an isolated pair of neutral Ga and Pd atoms, lowest electronic state found, relative to the separate atoms
functional: scalar-relativistic r²SCAN
remark: not checked against measurements
interatomic potential at 0.3 Å: 8909.8 eV
interatomic potential at 0.35 Å: 5961.3 eV
interatomic potential at 0.4 Å: 4147.3 eV
interatomic potential at 0.45 Å: 2995.4 eV
interatomic potential at 0.5 Å: 2150.4 eV
interatomic potential at 0.6 Å: 1129.2 eV

gaseous Hf(MeCp)(NMe2)⁺, doublet, rearranged, cation of: (dimethylamido)(methylcyclopentadienyl)hafnium
functional: ωB97X-D3(BJ)
zero-point energy E_ZP: 5.315 eV

Ge (Fd-3m), under uniaxial tension along [100], all other stress components relaxed
functional: r2SCAN
stored elastic energy at 1% elongation: 0.7 meV atom⁻¹
stored elastic energy at 2.5% elongation: 4.6 meV atom⁻¹
stored elastic energy at 5% elongation: 18.4 meV atom⁻¹
stored elastic energy at 7.5% elongation: 41.1 meV atom⁻¹
stored elastic energy at 10% elongation: 72.1 meV atom⁻¹
stored elastic energy at 12.5% elongation: 110.5 meV atom⁻¹

amorphous InGaZnO4 of low density (4.75 g/cm³), O atom (bonded to 1 In, 1 Ga and 1 Zn; 3.93 Å from the defect) at interstitial H (charge +1; as a hydroxyl; nearest metals Ga at 2.2 Å, Zn at 2.3 Å, Zn at 2.4 Å, In at 3.1 Å and Ga at 3.1 Å)
functional: r2SCAN
remark: such values missed their lab check; a learned potential made the glass; includes a lasting rearrangement of the glass
NQCC C_Q for ¹⁷O: 4.28 MHz
quadrupolar asymmetry parameter η_Q: 0.62